Calculations on Ca3YSi4 [Pmm2] with DFT (r2SCAN) (remark: the magnetic order is undecided) yield a magnetic moment of 0.10 μB per atom.

With DFT (PBEsol), we obtain for orthorhombic LiCaMg4Pd [Cmcm] a magnetic moment of 0.00 μB per atom.

With DFT (r2SCAN), we obtain for tetragonal Tl4AgGaTe4 [P-42m] a magnetic moment of 0.00 μB per atom.

Calculations on tetragonal MgPd5S [P4/mmm] with DFT (r2SCAN) yield a magnetic moment of 0.00 μB per atom.

With DFT (r2SCAN), we obtain for Be2Si8C9 [P-4m2] a magnetic moment of 0.00 μB per atom.

With r²SCAN+rVV10, we obtain for monoclinic LiGaGe2Si5As2 [P21/m] a magnetic moment of 0.00 μB per atom.

With vdW-DF3-opt2, we obtain for trigonal BeRe2O8 [P-3m1] a magnetic moment of 0.00 μB per atom.

With DFT (r2SCAN), we obtain for triclinic ordered CuIn0.5Al0.5Se0.5S1.5 [P1] a magnetic moment of 0.00 μB per atom.

With DFT (r2SCAN), we obtain for BaLa2N6 [I4/mmm] a magnetic moment of 0.01 μB per atom.

With HSE06+D3, we obtain for tetragonal LiAgAl2Te4 [I-4] a magnetic moment of 0.00 μB per atom.

With DFT (r2SCAN), we obtain for orthorhombic Rb2Au3 [Immm] a magnetic moment of 0.00 μB per atom.

With optB86b-vdW, we obtain for orthorhombic CsYCuTe3 [Cmcm] a magnetic moment of 0.00 μB per atom.

With HSEsol, we obtain for triclinic ordered Hg0.5Cd1.5InAsS2 [P1] a magnetic moment of 0.00 μB per atom.

With DFT (r2SCAN), we obtain for orthorhombic Ni2H [Pnnm] a magnetic moment of 0.24 μB per atom.

Calculations on As2Se3 [R-3m] with r²SCAN+D4 yield a magnetic moment of 0.00 μB per atom.

Calculations on orthorhombic Mn3Sb2S6 [Cmc21] with r²SCAN+rVV10 yield a magnetic moment of 0.00 μB per atom.

Calculations on monoclinic ordered Na4In0.5Ga8.5N21 [Pm] with DFT (r2SCAN) yield a magnetic moment of 0.00 μB per atom.

Calculations on orthorhombic CoB [Pnma] with DFT (r2SCAN) yield a magnetic moment of 0.00 μB per atom.

Calculations on rhombohedral NaSnN [R3m] with r²SCAN+rVV10 yield a magnetic moment of 0.00 μB per atom.

Calculations on V6SiAs [Pm-3] with r²SCAN+rVV10 yield a magnetic moment of 0.00 μB per atom.

Calculations on orthorhombic GaSbTe [Pnma] with rev-vdW-DF2 yield a magnetic moment of 0.00 μB per atom.

With hybrid DFT (HSE06), we obtain for Cu3Hg2Ga3Sn4Te16 [P-4] a magnetic moment of 0.00 μB per atom.

With DFT (r2SCAN), we obtain for monoclinic Mn2Fe2AsSe2 [P21/m] (remark: the magnetic order is undecided) a magnetic moment of 0.00 μB per atom.

With vdW-DF3-opt2, we obtain for rhombohedral Nb2In2CS2 [R-3m] a magnetic moment of 0.00 μB per atom.